{"compound": "PtGeP", "space_group": "Pbca, No. 61", "system": "(010) facet", "method": "r²SCAN+rVV10", "WF [eV]": 5.03}
{"compound": "Ba3GeO", "space_group": "Pm-3m, No. 221", "system": "(110) facet", "method": "PBE", "WF [eV]": 1.77}
{"compound": "BaRu2Ge2", "space_group": "I4/mmm, No. 139", "system": "(001) facet", "method": "r2SCAN", "WF [eV]": 1.50}
{"compound": "ZrGaSb", "space_group": "Cmcm, No. 63", "system": "(010) facet", "method": "r2SCAN", "WF [eV]": 4.45}
{"compound": "La2AgAu", "space_group": "Fm-3m", "system": "(110) surface", "method": "PBE", "WF [eV]": 2.85}
{"compound": "B2 IrGa", "system": "(210) facet", "method": "r2SCAN", "WF [eV]": 4.73}
{"compound": "TaGa3", "space_group": "I4/mmm", "system": "(110) surface", "method": "r2SCAN", "WF [eV]": 4.00}
{"compound": "dimanganese boride", "space_group": "I4/mcm, No. 140", "system": "(211) facet", "method": "PBE", "WF [eV]": 4.88}
{"compound": "Hg3Te2", "space_group": "P-3m1, No. 164", "system": "(0001) facet", "method": "r2SCAN", "WF [eV]": 5.98}
{"compound": "RbLaPt4", "space_group": "R-3m, No. 166", "system": "(0001) facet", "method": "r²SCAN+rVV10", "WF [eV]": 2.14}
{"compound": "L10 NiZn", "space_group": "P4/mmm", "system": "(110) surface, no spin", "method": "PBE", "WF [eV]": 4.46}
{"compound": "LaIrSi2", "space_group": "Cmcm, No. 63", "system": "(150) facet", "method": "r2SCAN", "WF [eV]": 3.78}